Simulation summary

- 4H-silicon carbide, Mo$_{Si}$, 4H polytype, quasi-cubic Si site, charge q = 0, spin moment 2 μ$_{B}$: DFT-r2SCAN Mo off-centering distance d$_{off}$ 0.08 Å
- cubic boron phosphide, Mo$_{B}$, q = +1, 2 unpaired spins: DFT-r2SCAN Mo off-centering distance d$_{off}$ 0.00 Å
- alpha-Al2O3 in R-3c, Mo on Al's site, neutral, 3 unpaired electrons: DFT-r2SCAN Mo off-centering distance d$_{off}$ 0.00 Å